Calculated properties

Formula & System & Theory & Remark & Electronic energy change of the reaction, ΔE [eV] & Δ$_{r}$G at 200 °C, p$_{i}$ = 1 bar for every gas [eV] & Δ$_{r}$G at 300 °C, p$_{i}$ = 1 bar for every gas [eV] & Δ$_{r}$G at 400 °C, p$_{i}$ = 1 bar for every gas [eV] \\
\hline
reaction Pt(CH3)2(cod)(g) + 10 HCOOH(g) → Pt(s) + 20 CO(g) + 19 H2(g) & cod: 1,5-cyclooctadiene & RPBE//rev-vdW-DF2 & this method missed its lab check, putting depositions too far uphill & 21.76 & -1.48 & -5.32 & -9.20 \\
reaction Ti(C6H6)2(g) + SiH3N(CH3)2(g) → TiSi(s) + 2 C6H6(g) + CH3NCH2(g) + 2 H2(g) & - & r2SCAN+rVV10//rev-vdW-DF2 & this method missed its lab check, putting depositions too far uphill & 0.03 & -1.96 & -2.33 & -2.70 \\
reaction Sc(N(CH3)2)3(g) + 1/3 Si3H8(g) → ScSi(s) + 3 CH3NCH2(g) + 17/6 H2(g) & - & optB88-vdW//rev-vdW-DF2 & this method missed its lab check, putting depositions too far uphill & 2.72 & -0.55 & -1.12 & -1.70 \\
reaction Ni(CH2CHCH2)2(g) + 17/2 O2(g) → Ni(s) + 6 CO2(g) + 5 H2O(g) & - & r2SCAN+rVV10//rev-vdW-DF2 & this method missed its lab check, putting depositions too far uphill & -36.35 & -36.79 & -36.94 & -37.10 \\
reaction Cu(hfac)(cod)(g) + 3/2 [Al(N(CH3)2)3]2(g) + 7/2 H2(g) → CuAl2(s) + Al(N(CH3)2)2(hfac)(g) + cod(g) + 7 HN(CH3)2(g) & cod: 1,5-cyclooctadiene, hfac: hexafluoroacetylacetonate & optB88-vdW//rev-vdW-DF2 & this method missed its lab check, putting depositions too far uphill & 2.98 & 0.26 & -0.40 & -1.04 \\
reaction 2 WOF4(g) + 3/2 SiH4(g) → W(s) + WO2F2(g) + 3/2 SiF4(g) + 3 H2(g) & - & rev-vdW-DF2 & this method missed its lab check, putting depositions too far uphill & -4.33 & -5.37 & -5.57 & -5.78 \\
reaction RuCp2(g) + 45/4 O2(g) → Ru(s) + 10 CO2(g) + 5/2 H2(g) + 5/2 H2O(g) & - & RPBE//rev-vdW-DF2 & this method missed its lab check, putting depositions too far uphill & -45.90 & -47.44 & -47.75 & -48.07 \\
reaction CoCp2(g) + CH3OH(g) → Co(s) + 2 CpH(g) + HCHO(g) & - & r2SCAN+rVV10//rev-vdW-DF2 & this method missed its lab check, putting depositions too far uphill & 1.06 & 0.22 & 0.07 & -0.08 \\
reaction CoCp2(g) + 10/3 SiH2Cl2(g) → CoSi2(s) + 2/3 CpH(g) + 4/3 SiHCl3(g) + 10/3 C2H2(g) + H2(g) + 8/3 HCl(g) & - & optB88-vdW//rev-vdW-DF2 & this method missed its lab check, putting depositions too far uphill & 7.09 & 3.65 & 3.00 & 2.35 \\
growth of solid Mo$_{5}$Si$_{3}$ from vapor-phase reactants (5 MoOCl$_{4}$ + 8 SiH$_{4}$ → Mo$_{5}$Si$_{3}$ + 5 SiCl$_{4}$↑ + 11 H$_{2}$↑ + 5 H$_{2}$O↑) & - & RPBE//rev-vdW-DF2 & this method missed its lab check, putting depositions too far uphill & -13.43 & -16.82 & -17.61 & -18.42 \\
reaction 1/4 [CuCl]4(g) + 1/4 B2H6(g) → Cu(s) + 1/2 BHCl2(g) + 1/2 H2(g) & - & optB88-vdW//rev-vdW-DF2 & this method missed its lab check, putting depositions too far uphill & -0.48 & -0.79 & -0.84 & -0.89 \\
reaction 2 MoH2Cp2(g) + (CH3)3CNH2(g) → Mo2N(s) + 61/14 CpH(g) + 31/14 CH4(g) & - & optB88-vdW//rev-vdW-DF2 & this method missed its lab check, putting depositions too far uphill & -0.49 & -3.33 & -3.91 & -4.46 \\
reaction Rh(acac)(cod)(g) + 22 HCOOH(g) → Rh(s) + 35 CO(g) + 41/2 H2(g) + 11 H2O(g) & acac: acetylacetonate, cod: 1,5-cyclooctadiene & RPBE//rev-vdW-DF2 & this method missed its lab check, putting depositions too far uphill & 32.49 & -3.36 & -9.54 & -15.73 \\
the reaction HfI4(g) + 1/2 Si2Cl6(g) + 7/2 H2(g) → HfSi(s) + 3 HCl(g) + 4 HI(g) & - & rev-vdW-DF2 & this method missed its lab check, putting depositions too far uphill & 5.51 & 4.01 & 3.72 & 3.43 \\
reaction Co(iPr-dad)2(g) + SiH3N(CH3)2(g) → CoSi(s) + iPr-dad(g) + CH3CH(CH3)NCCHNC(CH3)CH3(g) + CH3NCH2(g) + 3 H2(g) & iPr-dad: 1,4-diisopropyl-1,4-diazabutadiene & RPBE//rev-vdW-DF2 & this method missed its lab check, putting depositions too far uphill & 1.09 & -2.26 & -2.85 & -3.44 \\
reaction ZrCpCl3(g) + 7 Al(C2H5)3(g) → ZrAl3(s) + Al(C2H5)2Cp(g) + 3 AlCl(g) + 19 C2H4(g) + 19/2 H2(g) & - & r2SCAN+rVV10//rev-vdW-DF2 & this method missed its lab check, putting depositions too far uphill & 24.61 & 6.69 & 3.54 & 0.42 \\